Simulation summary

We ran PBEsol on Sc5FeSe6 in No. 162 (remark: not the ground state) and found that its polycrystalline shear wave velocity is 2.892 km s⁻¹ and its θ_D from elastic constants is 358.0 K.
When SnTaSbO6 in No. 5 is calculated with MACE-MPA-0 (machine-learned potential), the polycrystalline shear wave velocity is 2.958 km s⁻¹ and the θ_D from elastic constants is 409.5 K.
When In3Al2As2NP2 in No. 8 is calculated with PET-OMAD-S (machine-learned potential), the polycrystalline shear wave velocity is 2.721 km s⁻¹ and the θ_D from elastic constants is 324.2 K.
When Cs3LaSc2S6 in No. 8 is calculated with PBEsol, the polycrystalline shear wave velocity is 2.385 km s⁻¹ and the θ_D from elastic constants is 263.4 K.
When Zn6TeS4Se in No. 8 is calculated with PBEsol, the polycrystalline shear wave velocity is 2.541 km s⁻¹ and the θ_D from elastic constants is 306.5 K.
We ran LDA on Ga4PAsSb2 in No. 25 and found that its polycrystalline shear wave velocity is 2.736 km s⁻¹ and its θ_D from elastic constants is 312.5 K.
We ran MACE-MPA-0 (machine-learned potential) on BeCdSn2Sb3As in Cm and found that its polycrystalline shear wave velocity is 1.746 km s⁻¹ and its θ_D from elastic constants is 187.7 K.
We ran PBEsol on ScGaAl2N4 in Cmmm and found that its polycrystalline shear wave velocity is 5.594 km s⁻¹ and its θ_D from elastic constants is 875.0 K.
When SrCaSn3O8 in No. 8 is calculated with HSE06, the polycrystalline shear wave velocity is 3.021 km s⁻¹ and the θ_D from elastic constants is 414.1 K.
When MoW3Se12 in No. 148 is calculated with GFN1-xTB (tight binding), the polycrystalline shear wave velocity is 2.694 km s⁻¹ and the θ_D from elastic constants is 324.2 K.
We ran PBEsol on In4SiGe3P4 in No. 8 and found that its polycrystalline shear wave velocity is 2.800 km s⁻¹ and its θ_D from elastic constants is 320.0 K.
We ran PBEsol on YAgHfS4 in No. 74 and found that its polycrystalline shear wave velocity is 2.172 km s⁻¹ and its θ_D from elastic constants is 257.2 K.
When Co2InB2 in No. 65 is calculated with HSE06, the polycrystalline shear wave velocity is 3.006 km s⁻¹ and the θ_D from elastic constants is 465.8 K.
When K2Li2SeS in No. 74 is calculated with PBEsol, the polycrystalline shear wave velocity is 2.640 km s⁻¹ and the θ_D from elastic constants is 309.0 K.
We ran r2SCAN on InAlTe2 in No. 140 and found that its polycrystalline shear wave velocity is 1.536 km s⁻¹ and its θ_D from elastic constants is 158.9 K.
When Sr6Mg3ZnCu2 in No. 65 is calculated with PET-MAD-S 1.6 (machine-learned potential), the polycrystalline shear wave velocity is 1.970 km s⁻¹ and the θ_D from elastic constants is 205.9 K.